| Formula | Space group | Case | Functional | Remark | Result |
|---|---|---|---|---|---|
| YPt2Sn | - | (10-10) surface slab, thickness ~12 Å, Pd replacing the outermost Pt atoms | optPBE-vdW | - | work function 3.75 eV |
| PtPd5 | P-6m2 | (11-20) surface, 6.8 Å film | HSE06 | - | average DOS within approximately ±0.2 eV of the Fermi level 1.257 states/eV per atom |
| V3SiC | Pnma | (001) surface, 22.2 Å film | r²SCAN | - | work function 4.28 eV |
| Sr3Al3Ge2NbO14 | P321 | - | MS2 | doubtful: it includes the strain energy of another functional's geometry | ΔH_f -2.75 eV/atom |
| Sc17GaB36 | R-3m | - | r²SCAN | - | length of lattice vector a 9.395 Å; unit-cell parameter c 21.17 Å |
| YTe2 | C2/m | - | PBEsol | - | average DOS within approximately ±0.4 eV of the Fermi level 0.389 states/eV per atom |
| Cu2Al5 | I4/mmm | (101) face, 8.3 Å thick | HSE06 | - | work function 4.03 eV |
| YSc2N3 | P4/nmm | - | HLE16 | - | calculated bandgap 0.49 eV |
| TeSO4 | Cc | neutral interstitial Li atom (Li_{i}), relative to the pure elements, supercell of 24 atoms | LDA | doubtful: it includes the strain energy of another functional's geometry | E_form -1.31 eV |
| Ti4MoCu3 | P4/mmm | neutral Cu vacancy (next to 6 Cu and 8 Ti), 32-atom cell | PBEsol+DMFT | - | maximum PM-phase persistent d-shell moment 0.611 μ_B; instantaneous d-shell moment (maximum over sites) 1.754 μ_B |
| VIr2Al8 | Immm | Si dopant on an Al site (Si_{Al}) (next to 7 Al, 3 Ir and 1 V), 1/32 substitution | PBEsol | - | average DOS within approximately ±0.4 eV of the Fermi level 0.245 states/eV per atom |
| rhombohedral LaCuO3 | - | Na dopant on a Cu site (Na_{Cu}), 1/8 substitution | r²SCAN | - | length of lattice vector a 5.519 Å; unit-cell parameter c 13.21 Å; ⟨d_NN⟩ (dopant site, 6-fold coordination) 2.118 Å; relative change in volume per atom 1.466 % |
| Au2InBi | P-6m2 | - | PET-OMat-S (machine-learned potential) | - | ΔH_mix relative to AuBi (P63/mmc) and AuIn (P63/mmc) 7.897 meV/atom |
| Ti5Te4 | I4/m | (101) face, 13.8 Å thick | HSE06 | doubtful: it includes the strain energy of another functional's geometry | E_surf 1.15 J m⁻² |
| Ta2Rh2In | I4/mmm | (001) surface, 8.4 Å film | LDA | - | work function 4.09 eV |
| CaLaPTe | R3m | (11-20) face, 10.8 Å thick | HSE06 | - | ionization potential (IP) 4.21 eV |